{"formula": "triclinic Cd₄HfSn₃O₁₂", "sg": "P1̄, #2", "xc": "HSE06 hybrid DFT", "remark": "doubtful: it includes the strain energy of another functional's geometry", "energy of mixing ΔE_mix (reference states: CdSnO₃ and CdHfO₃, both in space group Pnma) [meV atom⁻¹]": -3.442}